DFT results

indium zinc oxide (amorphous, 1 In per 1 Zn), O atom (bonded to 2 In and 2 Zn; 3.31 Å from the defect) at an O vacancy (charge +2; the missing O was bonded to 1 In and 3 Zn; nearest metals Zn at 2.0 Å, Zn at 2.2 Å, Zn at 2.5 Å, In at 2.6 Å and Zn at 3.4 Å) by DFT-r2SCAN (remark: not checked against measurements; a learned potential made the glass; without the cell's charged background, about 0.2 eV higher per unit of positive charge; with the core hole its sign may differ) → ΔEB(O 1s, initial state) with respect to the pristine-film O average -0.01 eV, initial-state O 1s core-level binding energy shift relative to the same atom in the defect-free structure -0.16 eV
a-InGaZnO₄ at a low density of 5.53 g/cm³, O atom (bonded to 1 In and 2 Ga; 3.13 Å from the defect) at an O vacancy (charge 0; the missing O was bonded to 3 In and 1 Ga; nearest metals In at 1.5 Å, Ga at 1.8 Å, In at 2.6 Å, In at 2.7 Å and Ga at 3.2 Å) by DFT-r2SCAN (remark: not checked against measurements; a learned potential made the glass; includes a lasting rearrangement of the glass; with the core hole its sign may differ) → ΔEB(O 1s, initial state) with respect to the pristine-film O average -0.29 eV, initial-state O 1s core-level binding energy shift relative to the same atom in the defect-free structure -0.07 eV
amorphous In-Ga-Zn oxide (In:Ga:Zn = 4:1:1), O vacancy holding two H (charge +2) by DFT-r2SCAN (remark: not checked against measurements; a learned potential made the glass; without the cell's charged background, about 0.2 eV higher per unit of positive charge; with the core hole its sign may differ; some sites include a lasting rearrangement of the glass) → initial-state ΔEB(O 1s) (mean for non-hydroxyl O within 4 Å of the defect, referenced to the same atoms in the defect-free cell, averaged over 4 sites) 0.16 eV, initial-state O 1s binding energy shift (averaged over non-hydroxyl O within 4 Å of the defect, relative to the same atoms in the defect-free structure, minimum of 4 sites) 0.09 eV, maximum over 4 defect sites of the mean initial-state O 1s core-level binding-energy shift of non-hydroxyl O atoms within 4 Å of the defect, relative to the same atoms without the defect 0.24 eV
amorphous In-Ga-Zn oxide (In:Ga:Zn = 4:2:3), O atom (bonded to 2 In and 1 Ga; to 1 In and 1 Ga without the defect; 3.77 Å from the defect) at an O vacancy holding two H (charge +2; as one H on metal and a hydroxyl; the missing O was bonded to 3 In and 1 Zn; nearest metals In at 2.0 Å, Zn at 2.1 Å, In at 2.3 Å, In at 2.7 Å and Ga at 3.1 Å) by DFT-r2SCAN (remark: not checked against measurements; a learned potential made the glass; without the cell's charged background, about 0.2 eV higher per unit of positive charge; with the core hole its sign may differ) → ΔEB(O 1s, initial state) with respect to the pristine-film O average -0.52 eV, initial-state O 1s core-level binding energy shift relative to the same atom in the defect-free structure 0.77 eV